Computed values

* Hg2Cd5S6Se [Imm2, orthorhombic], neutral Cd vacancy (site 3 of 5), 28-atom cell, from the pure elements: PET-OMat-S (machine-learned potential) ΔE_f 3.86 eV
* SrIn2P2 [R-3m], Zn substituting for In, 1 in 14: r2SCAN+D3(BJ)-ATM calculated widest gap in the density of states around E_F 0.616 eV, calculated E_LUMO − E_HOMO 0.000 eV
* Al6Ti12CN5 [P-31m, trigonal]: PET-OMat-S (machine-learned potential) ΔH_f -1.13 eV atom⁻¹
* Ge2Mg2SeS2Te [Cm, monoclinic]: DFT (r2SCAN) lowest photon energy hν with α ≥ 10 μm⁻¹ 1.874 eV, reflectance at 589 nm 45.77 %, n at 589 nm 4.884, k at 589 nm 1.185, n at 193 nm 1.683, k at 193 nm 2.015
* InNaRb2I4 [P2/m, monoclinic], Tl replacing In, 1 in 4: hybrid DFT (HSE06) a-axis length 8.722 Å, cell length b 5.026 Å, c-axis lattice parameter 8.755 Å, mean dopant–neighbour distance over the 6 closest atoms 3.526 Å, change in cell volume per atom 0.154 %
* Ni4Pd4Ge5Si3 [Pm, monoclinic], Cu replacing Ni (next to 5 Ge, 3 Ni, 1 Pd and 1 Si), 1 in 8: DFT (r2SCAN) a-axis length 8.157 Å, cell length b 3.479 Å, c-axis lattice parameter 8.148 Å, mean dopant–neighbour distance over the 10 closest atoms 2.632 Å, change in cell volume per atom 0.827 %
* CdSe [Fm-3m]: DFT-LDA density of electronic states g(E) within roughly 0.4 eV on either side of the Fermi level 0.351 states/eV per atom
* NaYO2 [C2/c], neutral H interstitial, 32-atom cell: DFT (PBEsol) largest displacement of a host atom 0.317 Å
* La8As3Se5 [R-3m, rhombohedral], neutral La vacancy (next to 2 As and 4 Se), 32-atom cell, from the pure elements: DFT-LDA (remark: doubtful: it includes the strain energy of another functional's geometry) ΔE_f 3.25 eV
* Zn3Mg2S4Te [R3m, rhombohedral]: MACE-MPA-0+D3(BJ) (machine-learned potential) ΔH_f -0.91 eV atom⁻¹
* ZrTi2NiSi4 [Pm], W substituting for Zr, 1 in 4: r2SCAN+rVV10 (remark: doubtful: the average over energy may be far from the value at the Fermi level itself, and can even change the other way) density of electronic states g(E) within roughly 0.4 eV on either side of the Fermi level 0.506 states/eV per atom
* TiCu4GeSe6 [Cm, monoclinic]: DFT (r2SCAN) mean interatomic distance between germanium and its 4 nearest neighbouring atoms 2.414 Å, mean interatomic distance between titanium and its 4 nearest neighbouring atoms 2.436 Å
* (1 1 0) Fe2MnGe surface [F-43m, cubic], 6.0 Å film: DFT (PBEsol) E_vac − E_F 4.67 eV
* AlIn3PAs3 [Pmm2, orthorhombic], Ga replacing Al, 1 in 4: PBEsol+D3(BJ) (remark: doubtful: it includes the strain energy of another functional's geometry) substitution energy E_sub 0.32 eV
* GaInSc4Y2C2 [I4/mmm, tetragonal]: optB88-vdW ΔH_f -0.71 eV atom⁻¹
* (1 0 1) Y2SiSe surface [I41/amd, tetragonal], 10.3 Å film: DFT-LDA E_vac − E_F 3.71 eV
* Ti4Hf3N7 [R-3m, rhombohedral], H replacing N (site 4 of 4), 14.3% H: r2SCAN-L density of electronic states g(E) within roughly 0.4 eV on either side of the Fermi level 0.405 states/eV per atom
* Mn2CoAl2B2 [Cmmm], Fe substituting for Co, 1 in 5: DFT (r2SCAN) (remark: doubtful) density of electronic states g(E) within roughly 0.4 eV on either side of the Fermi level 0.346 states/eV per atom, near-E_F spin polarization 30.93 %, net spin magnetic moment per cell 4.622 Bohr magnetons, maximum local spin moment 0.718 Bohr magnetons
* Mg3Pt2PdGa3 [P31m], neutral Ga vacancy, 27-atom cell: HSE12s density of electronic states g(E) within roughly 0.4 eV on either side of the Fermi level 0.289 states/eV per atom
* ScSbTe3 [Pnma], (010) surface, 8.4 Å film: WC calculated band gap 0.81 eV
* GaAlBAs3 [Pm], Se substituting for As (site 6 of 6), 1 in 24: DFT (r2SCAN) (remark: doubtful: this method may have relaxed the cell to another structure than the given one) substitution energy E_sub 0.95 eV
* SnCo2Mg [P4/mmm, tetragonal], In replacing Sn, 1 in 8: DFT (PBEsol) substitution energy E_sub 0.45 eV
* (11-20) CoY2MgO6 surface [R-3, rhombohedral], 5.4 Å film: DFT (PBEsol) density of electronic states g(E) within roughly 0.2 eV on either side of the Fermi level 0.519 states/eV per atom, near-E_F spin polarization -85.67 %, maximum local spin moment 1.895 Bohr magnetons
* YScTe3 [P21/m]: hybrid DFT (HSE06) calculated band gap 1.16 eV
* UNi4Zn [F-43m], neutral Ni vacancy, 24-atom cell: DFT (PBEsol) average outward movement of the atoms coordinating the defect site -0.076 Å, largest displacement of a host atom 0.135 Å
* wurtzite-stannite Cu2ZnGeS4 [Pmn21]: DFT (PBEsol) ΔH_f -0.49 eV atom⁻¹
* rock-salt tin telluride, Mn replacing Sn, 1 in 16: DFT (r2SCAN) a-axis length 6.339 Å, mean dopant–neighbour distance over the 6 closest atoms 3.025 Å, change in cell volume per atom -1.475 %
* GaPtU [P-62m, hexagonal]: DFT (PBEsol) mean atomic volume 18.7 Å^3/atom
* Ag6SrBa2 [P-31m, trigonal], neutral Sr-on-Ba antisite defect, 27-atom cell, from the pure elements: MACE-MPA-0 (machine-learned potential) ΔE_f -0.01 eV
* (1 1 0) Rh2Ir3 surface [I4/mmm, tetragonal], 7.6 Å film: HSE12s calculated band gap 0.00 eV
* HgP2 [Cm, monoclinic]: DFT (PBEsol) (remark: doubtful: it relaxed to a cell whose proportions differ from the given one's by over 8%; without LO-TO splitting) highest phonon wavenumber at q = 0 (without LO–TO splitting) 534 cm⁻¹
* 2H-CuScO2 [P63/mmc, hexagonal], Hg replacing Cu, 1 in 8: DFT (r2SCAN) a-axis length 3.229 Å, c-axis lattice parameter 11.52 Å, mean dopant–neighbour distance over the 2 closest atoms 2.241 Å, change in cell volume per atom 2.057 %